Compound, Space group, System, Theory, Remark, Result
Fe2PdPtNi4, Pmm2, -, PET-OMat-S (machine-learned potential), -, volume 12.3 Å³/atom
W2Se3S, Cm, "free-standing 2D crystal, 2 monolayers", LDA, -, calculated band gap 1.18 eV
In3PAs2, Imm2, -, AM05, doubtful: it includes the strain energy of another functional's geometry, formation energy -0.21 eV/atom
SnCdSeTe, R3m, -, PBE, -, lattice constant a 4.323 Å; lattice constant c 20.90 Å; density 6.446 g/cm³; mean distance to the nearest neighbour 2.984 Å; shortest distance between two atoms 2.889 Å
Sn4S5Se2Te, Cm, "I-for-Se substitution (ISe), substituted fraction x = 1/4", AM05, doubtful: it includes the strain energy of another functional's geometry, substitution energy 0.04 eV
Co2NiSi6(10-10), P-3m1, film thickness 9.8 Å, PBE, -, density of states within about 0.2 eV of the Fermi level 0.440 states/eV per atom
BaSrRuO4, I4mm, -, PBEsol, -, volume 14.4 Å³/atom
HfZrAs2Br2, P2/m, "free-standing 2D crystal, 2 monolayers", LDA, -, density of states within about 0.2 eV of the Fermi level 0.248 states/eV per atom
Mo3S5Se, Cm, "free-standing 2D crystal, 1 layer thick", LDA, doubtful: it includes the strain energy of another functional's geometry, formation energy -1.03 eV/atom
NaLiCl2, P4/mmm, -, r2SCAN, -, volume 19.6 Å³/atom
KRbH2, P4/mmm, -, PBE0@PBE, -, calculated widest gap near the Fermi level 4.561 eV; calculated gap between filled and empty levels 4.561 eV
ScZrCu2Si4, P4mm, -, PBE, -, lattice constant a 3.732 Å; lattice constant c 8.986 Å; density 4.984 g/cm³; mean distance to the nearest neighbour 2.553 Å; mean distance from Sc to its 12 nearest neighbours 2.872 Å
Hf2Ti2CN3(11-20), R-3m, film thickness 7.8 Å, optB88-vdW, doubtful: it includes the strain energy of another functional's geometry, surface energy 3.16 J/m2
CuAu-ordered Ga2SbAs, -, -, PBEsol, -, density 5.419 g/cm³; mean distance to the nearest neighbour 2.531 Å; mean distance from Sb to its 4 nearest neighbours 2.614 Å; mean distance from As to its 4 nearest neighbours 2.503 Å
TlAlPAs, P3m1, -, PBEsol, -, lattice constant a 4.121 Å; lattice constant c 6.764 Å; density 5.628 g/cm³; mean distance to the nearest neighbour 2.449 Å; mean distance from As to its 4 nearest neighbours 2.543 Å
Ge3SSeTe, Cm, -, r2SCAN, doubtful: it includes the strain energy of another functional's geometry, formation energy -0.10 eV/atom
KScSTe, R3m, -, PBE, -, lattice constant a 4.048 Å; lattice constant c 23.40 Å; density 3.656 g/cm³; mean distance to the nearest neighbour 2.866 Å; shortest distance between two atoms 2.667 Å
2H-PbI2, -, "free-standing 2D crystal, 1 layer thick", PBE+D3(BJ), -, cleavage energy 0.20 J/m2
Fe6Co5Ni(010), Cmmm, film thickness 5.9 Å, EAM (force field), -, surface energy 1.74 J/m2
In3Ga2AlAs3N3, P3m1, -, PBEsol, -, formation energy -0.06 eV/atom
HfSnS2Se2, P2/m, "free-standing 2D crystal, 2 monolayers", r²SCAN+D3(BJ), -, mean distance to the nearest neighbour 2.597 Å; height between the outermost atoms 9.321 Å; mean spacing of the layers 6.128 Å
Li2ClBr(110), P4/mmm, film thickness 5.3 Å, TPSS, doubtful: it includes the strain energy of another functional's geometry, surface energy 0.07 J/m2
InN, F-43m, "(110) surface, 7.1 Å film", PET-OMAD-S (machine-learned potential), -, surface energy 1.44 J/m2
AlB2N3(100), I-4m2, film thickness 8.1 Å, PBEsol, -, ionization potential 5.39 eV